Simulation summary

According to SevenNet-0 (machine-learned potential), FeAg8 (I4/mmm) has a V/N of 17.7 Å^3/atom.